Computed values

CCSD(T)//PBE0-D3(BJ) predicts that gaseous ScBr3 (10 Pa partial pressure, N2 buffer gas at 100 Pa) (remark: not checked against measurements) has a log10 of the monomeric fraction of all formula units in equilibrium at 100 °C of -8.2, a log10 of the monomeric fraction of all formula units in equilibrium at 200 °C of -5.0, a log10 of the monomeric fraction of all formula units in equilibrium at 300 °C of -3.0 and a log10 of the monomeric fraction of all formula units in equilibrium at 400 °C of -1.5.
ωB97M-V//PBE0-D3(BJ) gives gaseous AlCl3 (10 Pa in 100 Pa of N2) (remark: not checked against measurements) a log10 of the monomeric fraction of all formula units in equilibrium at 100 °C of -2.9, a log10 of the monomeric fraction of all formula units in equilibrium at 200 °C of -0.9, a log10 of the monomeric fraction of all formula units in equilibrium at 300 °C of 0.0 and a log10 of the monomeric fraction of all formula units in equilibrium at 400 °C of 0.0.
ωB97M(2)//PBE0-D3(BJ) predicts that gaseous NiCl2 (10 Pa partial pressure, N2 buffer gas at 100 Pa) (remark: not checked against measurements; a ground state's spin is unsure) has a log10 of the monomeric fraction of all formula units in equilibrium at 100 °C of -3.6, a log10 of the monomeric fraction of all formula units in equilibrium at 200 °C of -1.6, a log10 of the monomeric fraction of all formula units in equilibrium at 300 °C of -0.4 and a log10 of the monomeric fraction of all formula units in equilibrium at 400 °C of 0.0.
ωB97M(2)//PBE0-D3(BJ) gives gaseous WOCl4 (10 Pa partial pressure, N2 buffer gas at 100 Pa) (remark: not checked against measurements) a log10 of the monomeric fraction of all formula units in equilibrium at 100 °C of 0.0, a log10 of the monomeric fraction of all formula units in equilibrium at 200 °C of 0.0, a log10 of the monomeric fraction of all formula units in equilibrium at 300 °C of 0.0 and a log10 of the monomeric fraction of all formula units in equilibrium at 400 °C of 0.0.
PBE0-D3(BJ) predicts that gaseous Cu(Me-amd) (10 Pa in 100 Pa of N2, Me-amd: N,N'-dimethylacetamidinate) (remark: not checked against measurements) has a log10 of the monomeric fraction of all formula units in equilibrium at 100 °C of -21.3, a log10 of the monomeric fraction of all formula units in equilibrium at 200 °C of -15.2, a log10 of the monomeric fraction of all formula units in equilibrium at 300 °C of -11.2 and a log10 of the monomeric fraction of all formula units in equilibrium at 400 °C of -8.4.
ωB97M(2)//PBE0-D3(BJ) gives gaseous MoO2I2 (10 Pa partial pressure, N2 buffer gas at 100 Pa) (remark: not checked against measurements) a log10 of the monomeric fraction of all formula units in equilibrium at 100 °C of 0.0, a log10 of the monomeric fraction of all formula units in equilibrium at 200 °C of 0.0, a log10 of the monomeric fraction of all formula units in equilibrium at 300 °C of 0.0 and a log10 of the monomeric fraction of all formula units in equilibrium at 400 °C of 0.0.